DFT results

With r2SCAN+rVV10, we obtain for Fd-3m LaPt2(100) on P4/nmm SnO(001) (remark: this method failed a lab check: work of separation) a work of separation per unit area of 1.36 J/m². With r2SCAN+rVV10, we obtain for trigonal zirconium diselenide (0001)/cubic aluminum phosphide (111)A a work of separation per unit area of 0.61 J/m², a shortest nearest-neighbour distance across the interface of 2.58 angstrom and an interfacial dipole of 0.43 eV. Calculations on Ni(111) on Al-ended Ti2AlC(0001) (211 MAX structure) with r2SCAN+rVV10 (remark: this method failed its lab check) yield an interface separation energy of 4.13 J/m², a work of adhesion (limited to the metal's work of cohesion) of 4.13 J/m² and an angle of contact of 48 degrees. With r2SCAN+rVV10, we obtain for cubic YRh2(111)/cubic indium antimonide (111)A (remark: this method failed a lab check: work of separation) a work of separation per unit area of 2.75 J/m². Calculations on a film of molybdenum(110) on ruthenium dioxide (101) (rutile structure) with r2SCAN+rVV10 (remark: this method failed its lab check) yield an interface separation energy of 4.57 J/m², a work of adhesion (limited to the metal's work of cohesion) of 4.57 J/m² and an angle of contact of 69 degrees. With r2SCAN+rVV10, we obtain for orthorhombic calcium orthogermanate (010)/tetragonal copper aluminum disulfide (101) a work of separation per unit area of 1.73 J/m², a shortest nearest-neighbour distance across the interface of 1.75 angstrom and an interfacial dipole of -2.75 eV. With r2SCAN+rVV10, we obtain for cubic Co2FeAl(110)/orthorhombic Pd3B(001) a work of separation per unit area of 3.98 J/m², a shortest nearest-neighbour distance across the interface of 1.99 angstrom and a contact potential Vc of -0.11 eV. Calculations on Cmce Bi2TeO6(110) on P-3m1 Nd2O2S(0001) with r2SCAN+rVV10 yield a work of separation per unit area of 1.26 J/m², a shortest nearest-neighbour distance across the interface of 1.96 angstrom and an interfacial dipole of 0.58 eV. Calculations on monoclinic gadolinium niobate (110)/cubic cadmium telluride (110) with r2SCAN+rVV10 yield a work of separation per unit area of 0.45 J/m², a shortest nearest-neighbour distance across the interface of 2.31 angstrom and an interfacial dipole of -1.20 eV. Calculations on tetragonal AlInP2(100) [zincblende (110)]/orthorhombic Ca3AsN(100) with r2SCAN+rVV10 yield a work of separation per unit area of 1.41 J/m², a shortest nearest-neighbour distance across the interface of 1.84 angstrom and an interfacial dipole of 3.99 eV. With r2SCAN+rVV10, we obtain for orthorhombic Cu2SnTe3(010)/tetragonal platinum(II) sulfide (100) (remark: this method failed a lab check: work of separation) a work of separation per unit area of 1.01 J/m². With r2SCAN+rVV10, we obtain for C2/c Nb2O5(111) on Ibam Ba2ZnSb2(010) a work of separation per unit area of 0.94 J/m², a shortest nearest-neighbour distance across the interface of 2.59 angstrom and an interfacial dipole of 1.63 eV. Calculations on tetragonal ditantalum boride (001)/tetragonal lanthanum oxyfluoride (001) with r2SCAN+rVV10 (remark: this method failed a lab check: work of separation) yield a work of separation per unit area of 1.38 J/m². With r2SCAN+rVV10, we obtain for a film of bismuth(0001) on hafnium oxide (110) (polar orthorhombic hafnia structure) (remark: this method failed a lab check: a work of adhesion's change between two substrates) an interface separation energy of 0.56 J/m², a work of adhesion (limited to the metal's work of cohesion) of 0.56 J/m² and an angle of contact of 38 degrees. Calculations on a film of tungsten(110) on calcium oxide (110) (rock salt structure) with r2SCAN+rVV10 (remark: this method failed a lab check: a work of adhesion's change between two substrates) yield an interface separation energy of 1.62 J/m², a work of adhesion (limited to the metal's work of cohesion) of 1.62 J/m² and an angle of contact of 126 degrees. With r2SCAN+rVV10, we obtain for tetragonal barium titanate (110)/tetragonal Ga2AsP(100) [zincblende (110)] a work of separation per unit area of 1.30 J/m² and a shortest nearest-neighbour distance across the interface of 1.96 angstrom. Calculations on orthorhombic niobium monoboride (001)/hexagonal rhenium(10-10) with r2SCAN+rVV10 yield a work of separation per unit area of 5.92 J/m², a shortest nearest-neighbour distance across the interface of 2.06 angstrom and a contact potential Vc of -1.28 eV. With r2SCAN+rVV10, we obtain for orthorhombic Cu3AsS4(110)/4H silicon carbide (10-10) a work of separation per unit area of 2.04 J/m², a shortest nearest-neighbour distance across the interface of 1.87 angstrom and an interfacial dipole of 0.01 eV. With r2SCAN+rVV10, we obtain for trigonal ditantalum nitride (10-10)/orthorhombic IrGe(001) a work of separation per unit area of 3.64 J/m², a shortest nearest-neighbour distance across the interface of 2.28 angstrom and a contact potential Vc of -0.62 eV. With r2SCAN+rVV10, we obtain for hexagonal hafnium diboride (10-11)/rhombohedral barium titanate (11-20) (remark: this method failed a lab check: work of separation) a work of separation per unit area of 1.84 J/m². With r2SCAN+rVV10, we obtain for P-6m2 MoP(10-11) on Pm-3m SrMg(100) a work of separation per unit area of 2.56 J/m², a shortest nearest-neighbour distance across the interface of 2.48 angstrom and a contact potential Vc of 0.83 eV. Calculations on cubic VIr3(110)/orthorhombic calcium titanate (100) with r2SCAN+rVV10 (remark: this method failed a lab check: work of separation) yield a work of separation per unit area of 2.40 J/m². Calculations on rhombohedral PtCoO2(01-12)/orthorhombic platinum digermanide (110) with r2SCAN+rVV10 yield a work of separation per unit area of 1.52 J/m², a shortest nearest-neighbour distance across the interface of 1.97 angstrom and a contact potential Vc of 0.80 eV. Calculations on tetragonal HgCdTe2(100) [zincblende (110)]/monoclinic lanthanum oxyorthosilicate (010) with r2SCAN+rVV10 yield a work of separation per unit area of 0.70 J/m², a shortest nearest-neighbour distance across the interface of 2.25 angstrom and an interfacial dipole of 1.27 eV. With r2SCAN+rVV10, we obtain for monoclinic strontium metaniobate (010)/silicon carbide (110) (F-43m) a work of separation per unit area of 1.88 J/m², a shortest nearest-neighbour distance across the interface of 1.61 angstrom and an interfacial dipole of -1.23 eV. With r2SCAN+rVV10, we obtain for Os(0001) on La2O3(0001) (A-type sesquioxide structure) (remark: this method failed a lab check: a work of adhesion's change between two substrates) an interface separation energy of 1.25 J/m², a work of adhesion (limited to the metal's work of cohesion) of 1.25 J/m² and an angle of contact of 131 degrees. With r2SCAN+rVV10, we obtain for rhombohedral nickel titanate (0001)/cubic zinc telluride (111)B a work of separation per unit area of 1.09 J/m², a shortest nearest-neighbour distance across the interface of 1.99 angstrom and an interfacial dipole of -1.12 eV. With r2SCAN+rVV10, we obtain for P-3m1 TiSe2(0001) on I-4 Ni3P(110) a work of separation per unit area of 1.06 J/m², a shortest nearest-neighbour distance across the interface of 2.31 angstrom and a contact potential Vc of 0.69 eV. Calculations on Pmmn Ag3Sn(100) on P63/mmc C(0001) with r2SCAN+rVV10 yield a work of separation per unit area of 0.40 J/m², a shortest nearest-neighbour distance across the interface of 3.47 angstrom and a contact potential Vc of 0.18 eV. With r2SCAN+rVV10, we obtain for a film of iron(110) on tungsten trioxide (−101) (monoclinic tungsten trioxide structure) (remark: this method failed a lab check: a work of adhesion's change between two substrates) an interface separation energy of 1.36 J/m², a work of adhesion (limited to the metal's work of cohesion) of 1.36 J/m² and an angle of contact of 121 degrees. Calculations on hexagonal LaCu2(0001)/orthorhombic dicobalt silicide (101) with r2SCAN+rVV10 yield a work of separation per unit area of 3.60 J/m², a shortest nearest-neighbour distance across the interface of 2.36 angstrom and a contact potential Vc of -0.67 eV. With r2SCAN+rVV10, we obtain for orthorhombic distrontium germanide (001)/rhombohedral Ba2NF(10-14) a work of separation per unit area of 0.61 J/m², a shortest nearest-neighbour distance across the interface of 2.53 angstrom and an interfacial dipole of 1.33 eV.